a-In-Ga-O (cation ratio In:Ga = 3:1), In atom (with a share of the trapped electrons; neighbours O at 2.10, 2.24, 2.28, 2.31 and 2.35 Å; nearest metal Ga at 2.83 Å; 1.9 Å from the defect) at an O vacancy (charge 0; the missing O was bonded to 2 In and 2 Ga; nearest metals Ga at 1.8 Å, In at 1.9 Å, Ga at 2.2 Å, In at 2.7 Å and Ga at 3.3 Å); LAK on r²SCAN geometries (remark: such values missed their lab check, which had only other elements; a learned potential made the glass; it may ionize in a larger cell); ¹¹⁵In NQCC (C_Q): 171 MHz; EFG tensor asymmetry: 0.54
a-InGaZnO (In:Ga:Zn = 5:1:3), In atom (bonded to 5 O; 2.60 Å from the defect) at interstitial H (charge +1; as a hydroxyl; nearest metals In at 2.6 Å, Zn at 2.6 Å, In at 2.6 Å, In at 2.6 Å and In at 2.7 Å); LAK on r²SCAN geometries (remark: such values missed their lab check, which had only other elements; a learned potential made the glass); ¹¹⁵In NQCC (C_Q): -178 MHz
the first intermediate in the aqueous cleavage of the Si-Si bond of Si(OH)2-Si on an edge of a ten-atom cage cut from silicon and capped with H, as on a (100) face (a cluster model of silicon) by F⁻, 3 further explicit waters, etchant at 1 mol/L, associative path; at this point: adduct; ωB97M-V/SMD//B3LYP-D4; Wiberg bond index of the Si–Si bond to the leaving group: 0.75; IAO atomic charge at the Si centre: 1.27 e; IAO atomic charge on the departing Si atom: -0.11 e; Wiberg index of the Si–F bond just formed: 0.41
V_O near the orthorhombic Hf0.5Zr0.5O2(100)/amorphous SiO2 interface, interface 2, depth 2.1 Å into a-SiO2, 2 silicon neighbors; TASK (remark: one site in one model; not converged with the cell's size; the same calculation in HSE06 missed its lab check); Fermi energy, from the orthorhombic Hf0.5Zr0.5O2 VBM, at which charge states +2 and 0 are equally stable: 0.92 eV
gas-phase reaction GeH2(NH2Me) → GeH2 + MeNH2; r²SCAN-D4//PBE0-D3(BJ) (remark: not checked against measurements); bond dissociation enthalpy at 298 K: 121.6 kJ/mol
cleavage of the Si–Si bond in the Si cluster model Si(OH)3-SiH3 by HF in water, explicit solvation by 4 further H2O, 1 mol dm⁻³ etchant, associative mechanism as an alternative to the lowest route found; DLPNO-CCSD(T)/CBS//B3LYP-D4 plus ωB97M-V/SMD solvation (remark: this method missed its lab check); activation free energy at 25 °C (largest rise from the reactants or any earlier minimum): 79.6 kJ/mol
fragmentation of an isolated TiF4(AsH3) molecule into TiF4⁻ and AsH3 upon electron attachment; B2GP-PLYP-D3(BJ)//ωB97X-D3(BJ) (remark: not checked against measurements); reaction threshold energy from thermochemistry at 0 K: -1.43 eV
interstitial Ru in organosilicate glass (SiCOH) with CH2 making up a quarter of the inter-silicon bridges, total charge 0, sample mean over the set of cells; DFT (r2SCAN) (remark: the glass is a bond-switching model); atoms-in-molecules charge of Ru in the pre-migration state: 0.06 e; M_tot at the migration IS: 1.3 μB; distance between Ru and the closest neighboring atom in the initial configuration for migration: 1.82 Å; initial-state strain energy of the glass matrix for migration: 5.51 eV